Computed values

## ordered TaNiAl$_{0.5}$In$_{0.5}$ (P$\bar{4}$m2), in the unit cell of Ta$_2$Pt$_2$AlIn
SevenNet-l3i5 (machine-learned potential) results
c$_{11}$: 78.86 GPa
c$_{12}$: 97.82 GPa
c$_{13}$: 42.15 GPa
c$_{33}$: 131.7 GPa
c$_{44}$: 2.25 GPa

## Sr$_4$Se$_3$ (R$\bar{3}$m)
DFT-PBEsol results
theoretical energy band gap: 0.0 eV

## B20 RuGe
DFT-PBEsol results
volume: 14 A^3/atom

## Cr$_2$B$_3$ (Cmcm)
r²SCAN+rVV10 results
heat of formation: -0.3 eV atom⁻¹

## Ce$_2$CuRuSi$_2$ (P$\bar{4}$m2), +1.5% biaxial strain parallel to (001), zero out-of-plane strain
DFT-PBEsol results
average nearest-neighbor distance: 2.650 Å
distance from silicon to the closest atom in its first coordination shell: 2.451 Å
longest Si–X distance (X = first-shell neighbor): 2.451 Å

## C2CuN2Se2 (C2/m)
SOGGA11 results
electronic density of states near the Fermi level (within about 0.2 eV): 0.436 states/eV per atom
largest on-site spin moment: 0.000 μ_B

## TiMn$_2$Al (P4/mmm)
WC results
electronic density of states near the Fermi level (within about 0.2 eV): 0.594 states/eV per atom
average Fermi velocity: 2.337 10⁵ m/s
spin polarization near E$_F$: -57.78 %
largest on-site spin moment: 1.695 μ_B

## MoPt$_2$Se$_6$ (C2/m)
r²SCAN+rVV10 results
heat of formation: -0.4 eV atom⁻¹